[DFT-HSE06] Cu2NiPbO4 [#10] (remark: not the ground state): formation energy = -0.85 eV/atom
[BEEF-vdW] AgAuPbO2 [#15]: formation energy = -0.59 eV/atom
[DFT (LDA)] KTaAs2 [#122]: formation energy = -0.09 eV/atom
[DFT-HSE06] Sr3CaH8 [#139]: formation energy = -0.57 eV/atom
[optB88-vdW] TaPb2CGe2 [#119]: formation energy = 0.95 eV/atom
[DFT-PBEsol] Al2CO [#122]: formation energy = -1.26 eV/atom
[DFT-r2SCAN] Y4Zr3TaAs4 [#12]: formation energy = -1.09 eV/atom
[DFT-r2SCAN] Sr2Al3Sn [#166]: formation energy = -0.37 eV/atom
[SevenNet-l3i5 (machine-learned potential)] Ni3Cu [#123]: formation energy = 0.01 eV/atom
[r2SCAN+SOC] Cd4LaY [#216]: formation energy = -0.36 eV/atom
[PET-MAD-S 1.6 (machine-learned potential)] Sn8SSe3Te4 [#166]: formation energy = -0.34 eV/atom
[RPA@r2SCAN] Ti6N [P-31m]: formation energy = -0.55 eV/atom
[DFT-r2SCAN] ScZnGa5 [#123]: formation energy = -0.21 eV/atom
[DFT-HSE06] CaZnIn5 [#123] (remark: doubtful: it includes the strain energy of another functional's geometry): formation energy = -0.18 eV/atom
[SCAN+rVV10] SnGe2Si5 [#160] (remark: doubtful: it includes the strain energy of another functional's geometry): formation energy = 0.10 eV/atom
[DFT-r2SCAN] Ti2Au [I4/mcm]: formation energy = -0.18 eV/atom